Calculated properties

non-crystalline In-Ga oxide of metal composition In:Ga = 1:1, O atom (bonded to 3 In and 1 Ga; 3.69 Å from the defect) at interstitial H (charge -1; as a hydroxyl; nearest metals Ga at 2.3 Å, Ga at 2.6 Å, In at 2.6 Å, Ga at 2.6 Å and In at 2.7 Å) / HSE06 on r2SCAN geometries (remark: such values missed their lab check; a learned potential made the glass; metals trap two of the electrons, and in HSE06 such forms are almost never as stable as charge +1; includes a lasting rearrangement of the glass) / C_Q (e²qQ/h) of ¹⁷O: 2.22 MHz
non-crystalline In-Zn oxide of metal composition In:Zn = 5:1, O atom (neighbours In at 2.10 Å (which has 5 O), In at 2.12 Å (5 O), In at 2.30 Å (6 O), In at 2.31 Å (5 O); 2.43 Å from the defect) at an O vacancy (charge 0; the missing O was bonded to 4 In; nearest metals In at 1.9 Å, In at 2.3 Å, In at 2.5 Å, In at 2.7 Å and Zn at 3.1 Å) / r2SCAN (remark: such values missed their lab check; a learned potential made the glass; it may ionize in a larger cell) / C_Q (e²qQ/h) of ¹⁷O: 2.43 MHz / quadrupole asymmetry parameter η: 0.01
non-crystalline In-Zn oxide of metal composition In:Zn = 1:5, O atom (bonded to 1 In and 3 Zn; 3.74 Å from the defect) at an O vacancy (charge 0; the missing O was bonded to 2 In and 2 Zn; nearest metals In at 1.7 Å, Zn at 1.9 Å, Zn at 2.1 Å, In at 2.9 Å and Zn at 3.2 Å) / r2SCAN (remark: such values missed their lab check; a learned potential made the glass; it may ionize in a larger cell) / C_Q (e²qQ/h) of ¹⁷O: 2.61 MHz / quadrupole asymmetry parameter η: 0.10
In-Ga-Zn oxide (amorphous, 3:2:1 metal atomic ratio), O atom (bonded to 2 In and 1 Ga; 3.47 Å from the defect) at interstitial H (charge -1; as a hydroxyl; nearest metals In at 2.5 Å, In at 2.6 Å, Ga at 2.6 Å, In at 2.6 Å and In at 2.8 Å) / r2SCAN (remark: such values missed their lab check; a learned potential made the glass; it may ionize in a larger cell; metals trap two of the electrons, and in HSE06 such forms are almost never as stable as charge +1; the sign means little, as η is near 1) / C_Q (e²qQ/h) of ¹⁷O: 4.75 MHz / quadrupole asymmetry parameter η: 0.95